Calculated properties

Q: What does r2SCAN+rVV10 give for a gain peak (mostly the symmetric C-H stretch of CH3 bonded to Ge) in the infrared difference spectrum (after less before, reacting groups only, field normal to the surface, 20 cm-1 line width) of the step SiH3CH3(g) → SiH3* + CH3* (at neighbouring atoms of two dimers in one row (bare Ge and bare Ge)) on otherwise H-covered Si(001)-2×1 (2.4 nm² cell) (remark: not checked against measurements; the product may have lower forms)?
A: The IR intensity gain per cell, expressed as a single line of equal peak height is 3.1 km/mol.